When adsorbed CH₂CN on Hf/N-terminated HfN(100) is calculated with rev-vdW-DF2 (remark: this method missed its lab check), the ΔE_form with CH₄, NH₃ and H₂ gases as the energy reference is 1.68 eV.
We ran rev-vdW-DF2 on the CH₂OH adsorbate on Ir(111) with an existing adlayer of 1.9 C5H4Me per nm² (1.61 nm² surface supercell) (remark: this method missed its lab check on clean surfaces) and found that its ΔE_form with CH₄, H₂O and H₂ gases as the energy reference is 0.95 eV.
When a Si vacancy near the relaxed Si₀.₇₅Ge₀.₂₅(001)/SiO₂ interface (1.2 Å into the Si0.75Ge0.25 from interface 1, at a site bonded to 1 Ge + 1 O + 2 Si, Fermi level at the VBM of Si0.75Ge0.25, against Si) is calculated with r2SCAN meta-GGA (remark: one site in one model; includes a wider rearrangement of the stack; not checked against measurements), the defect formation energy in charge state +2 is 4.41 eV.
We ran rev-vdW-DF2 on P(CH₃)₂ adsorbed on Al/Cu-terminated η2-CuAl(001) (axes b < c < a) (remark: this method missed its lab check) and found that its ΔE_form with CH₄, PH₃ and H₂ gases as the energy reference is -0.60 eV.
We ran optB88-vdW//rev-vdW-DF2 on CH2 adsorbed on Si-terminated Mo3Si(110) precovered with 7.4 CH3 per nm² (1.35 nm² cell) (remark: the same calculation in rev-vdW-DF2 missed its lab check on clean surfaces; the layer rearranges into a lower form than its reference) and found that its ΔEf [CH₄(g)/H₂(g) reference] is 1.56 eV and its adsorption energy difference from the bare surface (positive if weaker) is 0.69 eV.
When an O vacancy near the Al₂O₃/In-terminated InP(001) interface (5.8 Å into the amorphous Al2O3 from interface 1, the upper cation-terminated (001) face of InP against Al2O3, at a site bonded to 3 Al, Fermi level at the VBM of InP, against O2 molecules) is calculated with HISS (remark: one site in one model; a nearby site is lower; a lower state of another sort isn't counted; not converged with the cell's size; a lower structure may be missing; not checked against measurements), the defect formation energy in charge state +2 is 1.93 eV.
We ran r2SCAN meta-GGA on interstitial H near the interface of SiO2 on 4H-SiC(11-20) (0.1 Å into the amorphous SiO2 from interface 1, bonded to 1 C at charge +1, bonded to 2 Si at charge -1, Fermi level at the VBM of 4H-SiC, against H2 molecules) (remark: one site in one model; not checked against measurements) and found that its defect formation energy in charge state +1 is 0.09 eV and its defect formation energy in charge state 0 is 1.55 eV.
When fluorine substituting for oxygen in amorphous indium gallium oxide with In:Ga = 1:5 (O site with original O–Ga bond lengths of 1.89, 1.93, 2.06 and 2.28 Å, EF at the CBM, referenced to ½F₂ and ½O₂) is calculated with DD-PBE0 (remark: a learned potential made the glass; not checked against measurements; one site in one model; includes a lasting rearrangement of the glass), the formation energy in charge state +1 is -0.64 eV.
We ran optB88-vdW//rev-vdW-DF2 on C₂H₅(ads) on CH₂CHCH₂-precovered Mo(110) with a CH₂CHCH₂ areal density of 2.7 × 10^14 cm⁻² (1.12 nm² surface supercell) (remark: the same calculation in rev-vdW-DF2 missed its lab check on clean surfaces) and found that its ΔEf [CH₄(g)/H₂(g) reference] is 0.68 eV and its adsorption energy difference from the bare surface (positive if weaker) is 0.19 eV.
When a Si vacancy near the interface of Al2O3 on 4H-SiC(0001) (0.8 Å into the 4H-SiC from interface 1, the Si face, (0001), of 4H-SiC against Al2O3, at a site bonded to 3 C + 1 O, Fermi level at the VBM of 4H-SiC, against Si) is calculated with HISS (remark: one site in one model; includes a wider rearrangement of the stack; not checked against measurements), the defect formation energy in charge state -2 is 12.41 eV.
We ran HISS on a missing O atom near the interface of noncrystalline SiO₂ with the β-Ga₂O₃(2̄01) surface (5.8 Å into the amorphous SiO2 from interface 2, at a site bonded to 2 Si, Fermi level at the VBM of β-Ga2O3, against O2 molecules) (remark: one site in one model; not checked against measurements) and found that its defect formation energy in charge state 0 is 6.45 eV.
When rhodium cyclopentadienyl cyclo-CH₂CH₂CHCHCH₂CHCHCH adsorbate on the Rh(100) surface is calculated with rev-vdW-DF2 (remark: this method missed its lab check; an adsorbate's ring lies on the surface, and has nearly left its metal), the formation energy E_f with respect to solid rhodium and gaseous CH₄ and H₂ is 10.73 eV.
We ran HISS on an O vacancy near the interface of Hf0.5Zr0.5O2/SiO2 on Si(001) (3.6 Å into the amorphous Hf0.5Zr0.5O2 from interface 2, the first interface of SiO2 with Hf0.5Zr0.5O2, at a site bonded to 1 Hf + 3 Zr, Fermi level at the VBM of Si, against O2 molecules) (remark: one site in one model; the defect moves or rebonds away from this site; not converged with the cell's size; a lower structure may be missing; not checked against measurements) and found that its defect formation energy in charge state +2 is 2.81 eV.
When Ni(CH2CHCH2) adsorbed on Si-terminated NiSi2(111) precovered with 15.6 Ni per nm² (1.15 nm² cell) is calculated with RPBE//rev-vdW-DF2 (remark: the same calculation in rev-vdW-DF2 missed its lab check on clean surfaces), the formation energy E_f with respect to solid nickel and gaseous CH₄ and H₂ is 3.27 eV and the adsorption energy difference from the bare surface (positive if weaker) is 0.81 eV.
When SiH₂I on NiSi(111) (Ni/Si termination) precovered by N,N′-dimethylacetamidinate at 1.9 per nm² (1.54 nm² cell, Me-amd: N,N'-dimethylacetamidinate) is calculated with RPBE//rev-vdW-DF2 (remark: the same calculation in rev-vdW-DF2 missed its lab check on clean surfaces; the layer rearranges into a higher form than its reference, and a lower one may exist; the search may have missed a lower arrangement of the layer), the ΔE_form with SiH₄, HI and H₂ gases as the energy reference is -0.89 eV.
We ran DD-PBE0 on O interstitial in an amorphous Ga-Zn mixed oxide (Ga:Zn = 5:1 by moles of metal) (site hosting a peroxide (O₂²⁻) unit at defect charge 0, one O lying 1.92 and 2.02 Å from two Ga, the other 1.99 Å from Zn and 2.05 Å from Ga, electron chemical potential at the CBM, ½O₂ reference state) (remark: a learned potential made the glass; not checked against measurements, and a related check on crystals missed; a single hole may be bound too weakly; one site in one model) and found that its formation energy in charge state -1 is -0.83 eV.
When interstitial O in amorphous In-Ga-Zn oxide (In:Ga:Zn = 1:3:2) (at a site where it rests at charge 0 as a peroxide ion, with O bonded to Ga at 1.88 Å, Zn at 2.05 Å, and O bonded to Zn at 2.13 Å, In at 2.21 Å, Fermi level at the conduction band minimum, against ½O2) is calculated with DD-PBE0 (remark: a learned potential made the glass; not checked against measurements, and a related check on crystals missed; a single hole may be bound too weakly; one site in one model), the formation energy in charge state -1 is -0.27 eV.
We ran DD-PBE0 on the Cl_O defect in a-In-Ga-Zn-O with a cation ratio of In:Ga:Zn = 10:1:1 (O site, originally CN = 3 with r(O–In) = 2.01, 2.12, 2.14 Å, EC − EF = 0, w.r.t. ½Cl₂ and ½O₂) (remark: a learned potential made the glass; not checked against measurements; one site in one model; includes a lasting rearrangement of the glass) and found that its formation energy in charge state +1 is 1.19 eV.
When adsorbed AlClI on Al-terminated NiAl(100) is calculated with rev-vdW-DF2 (remark: this method missed its lab check; some starts fell apart, so it may be short-lived), the formation energy (reference phases: Al(s), HCl(g), HI(g), H₂(g)) is -3.82 eV.
When Al(CH₃CH(CH₂)CH₃)3I/Al-terminated D0₂₃-ZrAl₃(110) is calculated with RPBE//rev-vdW-DF2 (remark: the same calculation in rev-vdW-DF2 missed its lab check; an adsorbate has partly split), the formation energy (reference phases: Al(s), CH₄(g), HI(g), H₂(g)) is 8.39 eV.
We ran r²SCAN+rVV10//rev-vdW-DF2 on Ni(CH2CHCH2)Cp adsorbed on Ni-terminated δ-Ni2Si(100) (axes b < a < c) precovered with 5.7 CH3 per nm² (1.05 nm² surface supercell) (remark: the same calculation in rev-vdW-DF2 missed its lab check on clean surfaces) and found that its formation energy relative to gaseous Ni(CH2CHCH2)Cp is -0.79 eV.
When H* on Al-terminated RuAl(100) pre-covered with 14.9 H nm⁻² (1.07 nm² surface supercell) is calculated with RPBE//rev-vdW-DF2 (remark: the same calculation in rev-vdW-DF2 missed its lab check on clean surfaces), the E_f [reference species: H₂(g)] is -0.15 eV and the adsorption energy difference from the bare surface (positive if weaker) is 0.01 eV.
We ran HSE06 hybrid DFT on V_O near the SiO₂/Al₀.₂₅Ga₀.₇₅N interface on the polar faces of Al₀.₂₅Ga₀.₇₅N (N-face (0001̄) Al₀.₂₅Ga₀.₇₅N/a-SiO₂ interface 2, site 5.8 Å into the SiO₂, bonded to 2 Si, EF = E_VBM of Al₀.₂₅Ga₀.₇₅N, μ from O₂ molecules) (remark: one site in one model; a nearby site is lower; a lower state of another sort isn't counted; not converged with the cell's size; not checked against measurements) and found that its defect formation energy in charge state +2 is 2.72 eV.
When cyclo[CH2CH2CH2CH2CH2CH] adsorbed on Si/Ti-terminated Ti5Si3(0001) is calculated with RPBE//rev-vdW-DF2 (remark: the same calculation in rev-vdW-DF2 missed its lab check; the program warned about an electronic state), the ΔEf [CH₄(g)/H₂(g) reference] is 4.92 eV.